Calculated properties

| compound | symmetry | functional | volume per atom [Å³/atom] |
|---|---|---|---|
| cubic perovskite SrTaO₃ | - | DFT (PBEsol) | 13.0 |
| zirconium molybdenum nitride (ZrMoN₂) | #187 | DFT (PBE) | 11.2 |